{"formula": "Ta₂W₄Mo(010)", "sg": "Cm", "case": "t_film = 11.2 Å", "xc": "HSE06", "remark": "doubtful: it includes the strain energy of another functional's geometry", "surface energy [J/m^2]": 3.44}
{"formula": "Fe₄ZnGa(110)", "sg": "C2/m", "case": "t_film = 10.5 Å", "xc": "HSE06", "remark": "doubtful: it includes the strain energy of another functional's geometry", "surface energy [J/m^2]": 1.78}
{"formula": "SrAuBi(112̄0)", "sg": "P6̄m2", "case": "t_film = 11.9 Å", "xc": "HSE06", "remark": "doubtful: it includes the strain energy of another functional's geometry", "surface energy [J/m^2]": 0.57}
{"formula": "LaRu₂NiGa₄(101̄0)", "sg": "R3̄m", "case": "t_film = 4.8 Å", "xc": "r2SCAN+rVV10", "remark": "doubtful: it includes the strain energy of another functional's geometry", "surface energy [J/m^2]": 1.64}